DFT results

BiSbSe2Te (space group R3m), ultrathin sheet, 1 ML / r2SCAN+D4 / IP: 5.76 eV
In4P2AsSb (space group Cm) / PBEsol / bulk modulus K: 56 GPa
Al3GaAs2Sb2 (space group Pm) / AM05 / V/N: 26.4 Å^3/atom
ZrSeTe (space group P3m1) / WC (remark: doubtful: it includes the strain energy of another functional's geometry) / heat of formation: -1.12 eV/atom
SnSi3C4 (space group P-43m), N substituting for C, 1 in 16 / LDA (remark: doubtful) / total spin moment ms of the cell: 0.006 μB / highest spin magnetic moment among all atomic sites: 0.000 μB
Ge3Si3N8 (space group C2), neutral N-site vacancy (V_N) (site 4 of 4), relative to the pure elements, supercell of 28 atoms / TPSS (remark: doubtful: it includes the strain energy of another functional's geometry) / defect formation enthalpy ΔHf: 4.18 eV
Zr3NbC4 (space group R-3m), S at the C position (S_C) (next to 6 Zr), substituted fraction x = 1/16 / PBEsol / ΔE_sub: -1.03 eV
WS2, sheet, under +1.2% of biaxial strain in its plane / PBE / EA: 3.89 eV
MgZnO2 (space group P3m1), (11-20) surface, 4.9 Å film / HSE06@PBE / computed band gap Eg: 3.71 eV [measured: Mg0.5Zn0.5O (alloy): band gap = 4.5 eV (film, metastable solid solution)]
Tl2ClI (space group Amm2), ultrathin sheet, 1 ML / HSE06@PBE (remark: doubtful) / IP: 5.26 eV
CoPd (space group Pmmn) / PET-OMat-S (machine-learned potential) / heat of formation: 0.04 eV/atom
VMn2Si (space group Fm-3m) / PBEsol / N(E) within ~0.2 eV of EF: 0.715 states/eV per atom / ⟨vF⟩: 2.454 10⁵ m/s / near-EF spin polarization: -32.32 % / highest spin magnetic moment among all atomic sites: 0.496 μB
W2Re (space group Fmmm) / EAM (force field) / V/N: 14.9 Å^3/atom
Rb3BrI2 (space group P4/mmm), (110) surface, slab thickness = 6.0 Å / HSE06@PBE / computed band gap Eg: 4.33 eV
In2B2AsP3 (space group Pm) / PBEsol / a-axis lattice constant: 6.390 Å / lattice constant b: 3.683 Å / lattice parameter c: 6.652 Å
MgO, film, in (110) orientation,, approximately 10 Å thick, with Ni on the outermost Mg sites / PBE / N(E) within ~0.2 eV of EF: 0.258 states/eV per atom / near-EF spin polarization: -97.17 % / highest spin magnetic moment among all atomic sites: 1.499 μB
Hf3Ge2 (space group P4/mbm), Zr at the Hf position (Zr_Hf) (4-fold site), substituted fraction x = 1/18 / PBE / N(E) within ~0.4 eV of EF: 0.640 states/eV per atom
LiZnN (space group F-43m), (110) surface, 7.0 Å film / RPBE+D3 (remark: doubtful: it includes the strain energy of another functional's geometry) / E_surf: 1.39 J/m^2
NaCl-type LuBi, (001) surface, slab thickness = 12.3 Å / PBEsol / WF: 4.11 eV
LiMgZnMn3O8 (space group R3m) / PBEsol / N(E) within ~0.4 eV of EF: 0.233 states/eV per atom / near-EF spin polarization: -84.79 % / highest spin magnetic moment among all atomic sites: 2.489 μB
Ta2O5 (space group Pmmn), (010) surface, slab thickness = 19.5 Å / revPBE (remark: doubtful: it includes the strain energy of another functional's geometry) / E_surf: 0.39 J/m^2
Ga2SeS, ultrathin sheet / RPBE (remark: doubtful) / hole effective mass (harmonic mean over directions): 4.149 mₑ
PdNiSi2 (space group P21/m), (010) surface, 10.2 Å film / PBEsol / N(E) within ~0.2 eV of EF: 0.374 states/eV per atom
Sn5ZnO6 (space group Pmm2) / SevenNet-0+D3(BJ) (machine-learned potential) / frequency of the lowest Γ-point optical mode (negative values denote imaginary frequencies): 40.78 1/cm
In2O3 (space group C2/m), (100) surface, slab thickness = 19.3 Å / PBE / EA: 5.63 eV [measured: In2O3 (Ia-3): electron affinity = 4.5 eV]
C14 Mg2Y, neutral Y-site vacancy (V_Y), 36-atom host supercell / PBE / N(E) within ~0.4 eV of EF: 1.004 states/eV per atom
SnGeSb2SeTe4 (space group Cm) / PET-OMat-S (machine-learned potential) / heat of formation: -0.14 eV/atom
monoclinic AlBN2 (space group Cm, monoclinic), zinc on the boron site (site 3 of 3), doped with 11.1% zinc / mBJ (remark: doubtful) / total spin moment ms of the cell: 1 μB
HfTiSi2 (space group Pmn21), (100) surface, slab thickness = 7.4 Å / PBE / nearest-neighbor distance averaged over all atoms: 2.498 Å / film thickness measured between the outermost atomic centers: 5.756 Å / shortest interatomic contact: 2.391 Å
Ta2MoWS8, ultrathin sheet / WC / WF: 5.91 eV
SnSi4C5 (space group P3m1), Ge at the Si position (Ge_Si) (site 4 of 4), substituted fraction x = 1/16 / r2SCAN / ΔE_sub: 1.25 eV
NaLiTa2O6 (space group R3) / r2SCAN / V/N: 11.3 Å^3/atom